With r2SCAN+rVV10, we obtain for Al₂Y₂SrGe₂Te₃ (R3m) a theoretical density of 4.95 g/cm³, a formation energy with respect to competing phases of 87 meV per atom, an atomisation energy per atom of 4.42 eV per atom and a total DOS at the Fermi energy of 0.08 per eV per atom.
With r2SCAN+rVV10, we obtain for the (101̄1) InAs₃O₉ surface (R3̄m) an ionisation energy of 7.83 eV.
With DFT (r2SCAN), we obtain for strontium pyroniobate (P2₁) a total magnetic moment per atom of 0.00 μB/atom.
Calculations on the (101̄1) face of SrCo₂Al₉ intermetallic (P6/mmm) (spin-unpolarized) with DFT (r2SCAN) yield a WF of 3.71 eV.